Calculated properties

Ag3Au12In (P-6m2, #187) was studied in DFT (r2SCAN), where its ΔHf equals -0.07 eV atom⁻¹.
Within DFT (r2SCAN), SrEuO(BO3) (Pnma, #62) is found to have a ΔHf of -3.09 eV atom⁻¹.